scalar-relativistic Hartree-Fock run on Kr–Sn pair (neutral atoms, isolated), lowest electronic state found, classical scattering, repulsive part of the potential, vs. center-of-mass energy (remark: not checked against measurements) finished: transport cross section at 100 eV = 5.31 Å², transport cross section at 300 eV = 3.24 Å², transport cross section at 1000 eV = 1.79 Å², transport cross section at 3000 eV = 0.934 Å²
r2SCAN+rVV10 run on antipolar orthorhombic (Pbca) HfO2 with Al on 12.5% of the cation sites and compensating vacancies on 3.12% of the O sites, with the dopants filling adjacent cation planes in turn, normal to the polar phase's c axis, σ = 0, Hf₂₈Al₄O₆₂ supercell (remark: not checked against measurements) finished: relative energy with respect to the ferroelectric Pca2_1 phase = 11.4 meV per formula unit
harmonic transition-state theory on RPBE//rev-vdW-DF2 run on N–O bond breaking in NO* to yield N* and O* on Si-terminated PtSi(011) (crystal axes b < a < c) finished: log10 of the forward rate constant in s⁻¹ at 200 °C = 8.3, log10 of the forward rate constant in s⁻¹ at 300 °C = 9.1, log10 of the forward rate constant in s⁻¹ at 400 °C = 9.8
ωB97X-D3(BJ) run on gas-phase reaction HfCp2Cl2 + HOSiH2OSiH2OH → Hf(OSiH2OSiH2OH)Cp2Cl + HCl, second reactant: a molecular model of a pair of neighbouring silanols; surface modeled: silica finished: Mayer bond order (MBO) of the newly formed H–Cl bond in the second product = 0.99
optB88-vdW on rev-vdW-DF2 geometries run on adsorbate-free Ru(0001) surface, ordered monolayer of the phosphonic acid C10H6F17O3P (R-PO(OH)2 → RPO3* + H2, R = 1H,1H,2H,2H-perfluorodecyl), 2.27 × 10¹⁴ molecules/cm², 1 per cell (remark: this kind of calculation missed its lab check; such changes were mostly too negative; noisy by about 0.05 eV) finished: WF shift vs. uncoated substrate = 0.29 eV
CCSD(T)//ωB97X-D3(BJ) run on homogeneous gas-phase protolytic reaction between NbBr₅ and HI producing NbBr₄I and HBr (remark: the same calculation in ωB97M-V missed its lab check on transition metals' reaction enthalpies) finished: enthalpy of reaction at 298 K = 2.3 kJ/mol
LDA run on Ruddlesden-Popper form of Sr₃Ti₂O₇, (001) film clamped to the lattice of LaNiO3, space group Ccce, the ideal Ruddlesden-Popper cell's axes a ≤ b (remark: not checked against measurements) finished: cell length a = 3.759 Å, unit-cell edge length b = 3.759 Å, c lattice parameter = 20.480 Å, cell volume per formula unit = 144.67 Å^3, average cation–anion–cation bond angle between linked octahedra = 169.0 deg
PBE0-D3(BJ) run on gas-phase reaction AsH2(nPr) → AsH3 + propene (remark: not checked against measurements) finished: reaction enthalpy at 298 K = 98.1 kJ/mol, entropy of reaction, ΔS_rxn (T = 298 K, P = 1 bar) = 154 J/(mol K)
ωB97M-V//ωB97X-D3(BJ) run on gas-phase dissociation n-C3F7OCH3⁺ (in loosely held pieces) → n-C3F7 + OCH3⁺ (rearranged), parent molecule: heptafluoropropyl methyl ether (remark: not checked against measurements) finished: fragmentation energy at 0 K = 0.46 eV
r2SCAN run on non-crystalline Ga-Zn oxide of metal composition Ga:Zn = 2:1, Ga atom (bonded to 4 O; 3.62 Å from the defect) at an O vacancy holding one H (charge -1; as H on metal; the missing O was bonded to 2 Ga and 1 Zn; nearest metals Ga at 1.4 Å, Zn at 1.5 Å, Ga at 2.1 Å, Zn at 3.1 Å and Ga at 3.3 Å) (remark: such values missed their lab check; a learned potential made the glass; metals trap two of the electrons, and in HSE06 such forms are almost never as stable as charge +1) finished: nuclear quadrupole coupling constant C_Q of ⁷¹Ga = -15.9 MHz, η (EFG) = 0.15
ωB97M-V//ωB97X-D3(BJ) run on the gas-phase dissociation Mo(NtBu)(NH2)2⁺ → Mo(NH2)2⁺ + NtBu (remark: not checked against measurements) finished: fragmentation energy at 0 K = 5.13 eV
HSE06-D3//r2SCAN+rVV10 run on atomic O adsorbed on β-Si₃N₄(10-10) carrying NH₂ (4.5 per nm²) and NH (4.5 per nm²), coverage 0.76 per nm², reacted: NOH2 (with NH2 from the surface, on Si) (remark: not checked against measurements; other products may be lower) finished: reactive adsorption energy E_ads vs. gas-phase adsorbate (more negative = stronger binding) = -3.27 eV
r2SCAN-D4//ωB97X-D3(BJ) run on gaseous [TaF5]2, name: tantalum pentafluoride dimer (remark: not checked against measurements) finished: vertical ionization energy = 13.49 eV, adiabatic ionization energy = 12.63 eV, vertical first electron affinity = 1.50 eV, adiabatic electron affinity (AEA) = 1.73 eV, vertical detachment energy (VDE) of the anion = 2.86 eV
PBEsol run on H-covered Si(001)-2×1, band of the Si-H stretch of SiH bonded to three Si (2 modes per cell) at the reacting site after the step H* + H* → H2(g) (with one atom from each of two neighbouring top atoms that aren't dimerised (SiH-H and SiH-H); each site atom also has an outer H), 2.4 nm² cell (remark: the product may have lower forms) finished: intensity-weighted band center in the harmonic approximation = 2096 1/cm
r2SCAN run on amorphous In-Zn oxide (In:Zn = 1:2), O atom (neighbours Zn at 1.91 Å (which has 4 O), Zn at 1.95 Å (3 O), Zn at 1.97 Å (4 O), Zn at 2.11 Å (4 O); 2.5 Å from the defect) at an O vacancy holding two H (charge +1; as two H on metals; the missing O was bonded to 1 In and 3 Zn; nearest metals Zn at 1.7 Å, In at 1.9 Å, Zn at 2.2 Å, Zn at 2.7 Å and In at 3.2 Å) (remark: a learned potential made the glass; this form is never the stable one in HSE06) finished: s-orbital spin population in the atom's PAW sphere = 0.003 electrons, p-orbital spin population in the atom's PAW sphere = 0.076 electrons
r2SCAN run on amorphous oxide with a metal composition of In:Ga:Zn = 1:3:2, Ga atom (bonded to 5 O; 2.86 Å from the defect) at interstitial H (charge -1; as H on metal; nearest metals Zn at 1.6 Å, Ga at 2.2 Å, Zn at 2.7 Å, Ga at 2.9 Å and In at 3.0 Å) (remark: not checked against measurements; a learned potential made the glass; usually not the lowest form at this charge; without the cell's charged background, about 0.2 eV higher per unit of positive charge; with the core hole its sign may differ) finished: Ga 1s binding energy shift without final-state effects, relative to the Ga average in the defect-free film = -0.46 eV, initial-state gallium 1s core-electron binding energy minus that of the same atom without the defect = 0.12 eV
B2GP-PLYP-D3(BJ)//ωB97X-D3(BJ) run on the gas-phase dissociative ionization e⁻ + CBr2I2 → CBr2I + I⁺ + 2 e⁻ (remark: this method's mean absolute error is over its lab check's limit) finished: reaction threshold energy from thermochemistry at 0 K = 11.95 eV
transition-state theory on PBEsol with r2SCAN+rVV10's prefactor run on a single O adatom on Ag(111) (remark: the same calculation in r2SCAN+rVV10 missed its lab check on barriers) finished: Γ_hop per path in the easiest direction at 25 °C = 1.1e+07 s⁻¹, Γ_hop per path in the easiest direction at 100 °C = 1.6e+08 s⁻¹, Γ_hop per path in the easiest direction at 250 °C = 3.6e+09 s⁻¹, Γ_hop per path in the easiest direction at 400 °C = 2e+10 s⁻¹
r2SCAN-D4/SMD//B3LYP-D4 run on aqueous cleavage of the Si-Si bond of SiH2(OH)-SiH2BH3⁻ (a cluster model of boron-doped silicon) by HF, associative pathway, 3 additional explicit waters, etchant concentration 1 mol/L (remark: this method missed its lab check) finished: Gibbs free energy barrier at 25 °C (largest rise from the reactants or any preceding minimum) = 120.5 kJ/mol, log10 of the pseudo-first-order Eyring rate constant per bond in s⁻¹ at 25 °C and 1 mol/L etchant = -8.3
RPBE ΔSCF on r2SCAN+rVV10 geometries run on bare Ir(111), Cl atom (bonded to 3 Ir of the surface; one of 2 alike) of the adsorbed product of the step SiH2Cl* → SiH2* + Cl* (earlier: SiH2Cl2 dissociates at its bond to Cl), coverage 0.98 per nm² (remark: not checked against measurements; one H had left the Si atom beforehand, which the equation doesn't show; the product may have lower forms) finished: Cl 2p3/2 CLS vs. Si-bonded Cl in gas-phase SiH₂Cl₂ (WF of the adsorbate-free surface added) = -2.30 eV
detailed balance with unit sticking on optB88-vdW//rev-vdW-DF2 run on NH₃_ad on N-term. ε-TaN(10-11) (remark: the same calculation in rev-vdW-DF2 missed its lab check on binding energies) finished: log10 of the thermal desorption rate constant k_des in s⁻¹ at 200 °C = -1.6, log10 of the thermal desorption rate constant k_des in s⁻¹ at 300 °C = 1.3, log10 of the thermal desorption rate constant k_des in s⁻¹ at 400 °C = 3.4
transition-state theory on ωB97M(2)//PBE0-D3(BJ) run on gas-phase reaction In(NHtBu)3 → In(NH2)(NHtBu)2 + Me2C=CH2 (remark: not checked against measurements) finished: log10 of the first-order rate coefficient at the high-pressure limit, in s⁻¹, at 200 °C = -16.4, log10 of the first-order rate coefficient at the high-pressure limit, in s⁻¹, at 300 °C = -11.3, log10 of the first-order rate coefficient at the high-pressure limit, in s⁻¹, at 400 °C = -7.7
r2SCAN+rVV10 run on Lu-doped m-ZrO₂ (P21/c), 6.25 cat% Lu, with 1.56% compensating O vacancies, epitaxial constraint: polar phase (001), biaxial strain 0%, orientation of lowest energy for this phase, 1 SQS, Zr₃₀Lu₂O₆₃ (remark: not checked against measurements) finished: shortest pseudocubic lattice parameter = 5.071 Å, intermediate edge length of the pseudocubic cell = 5.274 Å, largest pseudocubic lattice parameter = 5.293 Å
rev-vdW-DF2 run on Mn_2 cluster on monolayer WSe₂, lowest-energy structure found, unreacted with the surface (remark: the same calculation in r2SCAN+rVV10 missed its lab check) finished: cluster binding energy per atom vs. separated adatoms on the surface (positive = bound) = 0.49 eV, energy required to detach a single atom from the cluster onto the bare surface as an isolated adatom = 0.98 eV, energy released per atom on forming the adsorbed cluster from free gas-phase atoms (positive if exothermic) = 0.94 eV
r2SCAN+rVV10 run on hydroxylated monoclinic HfO2(-111), with 2.3 terminal OH and 2.3 bridging OH per nm², reaction O-Hf(NMe2)3* → O-Hf(NMe2)(NMeCH2)* + HNMe2 (hydrogen transfer between ligands; following O-H* + Hf(NMe2)4 → O-Hf(NMe2)3* + HNMe2; the grafted Hf is bonded to two O of the surface), 1.31 nm² cell finished: Bader atomic charge Q(Hf) of the reacting atom in the transition-state structure = 2.46 e, Bader atomic charge Q(N) of the reacting atom in the transition-state structure = -1.22 e, Bader atomic charge Q(C) of the reacting atom in the transition-state structure = -0.06 e, Bader atomic charge Q(H) of the reacting atom in the transition-state structure = 0.29 e
RPBE on r2SCAN+rVV10 geometries run on a shorted capacitor of tetragonal (P4mm) BaTiO3 (001) between Ru-ended RuAl(001) electrodes, 16 cation planes thick, ending in TiO2 below and BaO above, CsCl-type RuAl strained to fit the film, abrupt single-domain model, polarized away from the top interface (remark: not checked against measurements; the electrode is strained by up to 5.9%; carriers spilled into the film in r2SCAN+rVV10, so barriers and fields reflect a pinned band edge, not the interface) finished: electric field in the film perpendicular to the interfaces (positive in the polarisation direction) = 0.1 MV/cm
ωB97X-D3(BJ) run on transition state of the gas-phase reaction Ru(C2H5)Cp(CO)2 + C6H5OH → Ru(OC6H5)(C2H5)(CO)2 + CpH, singlet path; second reactant: a molecular model of a phenolic hydroxyl; surface modeled: an oxidised carbon mask, or a resist finished: breaking Ru–C bond length = 2.44 Å, Ru–C Mayer BO (bond being broken) = 0.75, breaking H–O bond length = 1.31 Å, H–O Mayer BO (bond being broken) = 0.31, r(Ru–O) for the bond being formed = 2.08 Å, Mayer bond order of the incipient Ru···O bond = 0.38
RPBE//r2SCAN+rVV10 run on Si0.5Ge0.5(100), with OH on each dimer's Si and H on its Ge, on alternate sides of the row, after replacing 2.4 OH per nm² by Cl, removal of one surface atom as SiCl(g), surface unit cell of 1.23 nm² (remark: not checked against measurements; an upper bound; one random arrangement of the alloy) finished: E_removal (easiest site found, any ligands from the surface) = 4.52 eV
transition-state theory on optB88-vdW//r2SCAN+rVV10 run on amorphous SiO₂ film surface with an areal OH density of 4.1/nm², reaction O-H* + SiH2(NEt2)2 → O-SiH2(NEt2)* + HNEt2 (SiH2(NEt2)2 = bis(diethylamino)silane) at a full inhibitor layer of (dimethylamino)trimethylsilane (bound by SiMe3(NMe2) + H* → SiC3H9* + C2H7N; 2.8 per nm²), less one molecule per cell,, at a gas pressure of 10 Pa, in a 1.45 nm² simulation cell (remark: not checked against measurements; one patch of a glass that a learned potential made; the slab has a lower form; with estimated vibrations) finished: Arrhenius activation energy for reaction from the adsorbed state (250 °C) = 0.54 eV, log10 of the first-order rate constant for reaction of the adsorbed species, in s⁻¹, at 250 °C = 6.0, log10 of the backward rate constant (s⁻¹) at 250 °C = 2.8, log10 of the desorption rate constant of the gaseous product in s⁻¹ at 250 °C = 12.4, log10 of the reaction probability per impingement at T = 250 °C = -4.3
ωB97M-V/SMD//B3LYP-D4 run on second transition state in the aqueous cleavage of the Si-F bond of Si(OSiH3)3-F (a cluster model of fluorinated SiO2) by NH3, 3 further explicit waters, etchant at 1 mol/L, associative path; at this point: Si-F breaks finished: Wiberg bond index (WBI) for the Si-F bond to the departing group = 0.15, charge of the central Si in Knizia's intrinsic atomic orbital scheme = 1.91 e, leaving F atom charge (IAO) = -0.67 e
r2SCAN run on TiN (Fm-3m), shear plane (110), shear direction [1-10], remaining stresses zero finished: d(Ti–N) of the most stretched bond at shear strain γ = 0% = 2.116 Å, d(Ti–N) of the most stretched bond at shear strain γ = 1.4% = 2.131 Å, d(Ti–N) of the most stretched bond at shear strain γ = 3.5% = 2.155 Å, d(Ti–N) of the most stretched bond at shear strain γ = 7% = 2.200 Å, d(Ti–N) of the most stretched bond at shear strain γ = 10.5% = 2.249 Å
rev-vdW-DF2 run on reaction AlH(iPr-amd)* → AlH* + iPr-amd* on Co(0001), iPr-amd: N,N'-diisopropylacetamidinate (remark: this method puts whole depositions too far uphill) finished: reaction energy with each species adsorbed separately = -0.08 eV